Calculated properties

Formula	Symmetry	System	Method	Remark	Result
La2GeSiO7	Cm	on the lattice of In2GeSiO7	GGA-PBE	-	mean distance to the nearest neighbour 1.781 Å; mean distance from the La site to its 6 nearest neighbours 2.348 Å
Cd1 Hg1 S1 Te1	P$\bar{4}$m2, tetragonal	in the HgZnSTe lattice	GGA-PBE	-	mean distance to the nearest neighbour 2.576 Å; mean distance from the Cd site to its 4 nearest neighbours 2.622 Å
Au4MnO4	I-42m	+1.5% uniaxial strain along [001], other dimensions held	GGA-PBE	-	mean distance to the nearest neighbour 1.990 Å; shortest distance from O to its first shell of neighbours 1.669 Å; longest distance from O to its first shell of neighbours 1.669 Å
lonsdaleite (C)	P6$_{3}$/mmc, hexagonal	ε$_{biax}$ = +1.6% in the (0001) plane, all other strains zero	GGA-PBE	-	mean distance to the nearest neighbour 1.564 Å; shortest distance from C to its first shell of neighbours 1.564 Å; longest distance from C to its first shell of neighbours 1.567 Å
SrCaTi2O6	P4mm	+2.4% biaxial strain in the (001) plane	GGA-PBEsol	doubtful	mean distance to the nearest neighbour 2.065 Å; shortest distance from Sr to its first shell of neighbours 2.697 Å; longest distance from Sr to its first shell of neighbours 2.864 Å
PbSe	-	sheet, +2.4% biaxial strain in its plane	GGA-PBE	-	mean distance to the nearest neighbour 2.797 Å; height between the outermost atoms 2.860 Å; shortest distance from Se to its first shell of neighbours 2.797 Å; longest distance from Se to its first shell of neighbours 3.189 Å
RbOs2O6	Fd-3m	+3% biaxial strain in the (001) plane, other dimensions held	GGA-PBEsol	-	mean distance to the nearest neighbour 2.065 Å; shortest distance from Rb to its first shell of neighbours 3.159 Å; longest distance from Rb to its first shell of neighbours 3.276 Å
In1 Se2 Tl1	I4/mcm, tetragonal	ε$_{biax}$ = +1.5% in the (001) plane, all other strains zero	DFT-LDA	-	mean distance to the nearest neighbour 2.859 Å; shortest distance from In to its first shell of neighbours 3.276 Å; longest distance from In to its first shell of neighbours 3.836 Å